First-principles data

According to SevenNet-0 (machine-learned potential), Ba₃Nb₂SnO₉ (space group P3̄m1, No. 164) (+2% biaxial strain in the (10-10) plane) (remark: doubtful: this method may have relaxed the cell to another structure than the given one) has an energy difference ΔE with respect to the unstrained lattice of -10.36 meV atom⁻¹ and a direction-averaged in-plane stress σ_ip (positive for tension) of -1.395 GPa.
At the PBEsol level, La₄Ag₃Au (space group P4/mmm, No. 123) (at 4 GPa) shows a volume per atom of 24.7 Å3/atom.